Computed values

| compound | space group | case | theory | result |
|---|---|---|---|---|
| Be1 Mn1 S2 | I4̄2d | - | DSH | theoretical minimum vertical band gap 4.312 eV; largest on-site spin moment 4.574 μ_B; median of the optical transition energies 9.509 eV |
| NaFeAlH6 | P312 | +1.5% biaxial strain in the (0001) plane, other dimensions held | HSE06 | theoretical energy band gap 3.48 eV |
| Mg2CuGaSe4 | I-4 | at 6 GPa | HSE06 | cell volume per atom 22.2 A^3/atom |
| As1 Au1 K1 Li1 | R3m | - | PBEsol | cell volume per atom 25.0 A^3/atom |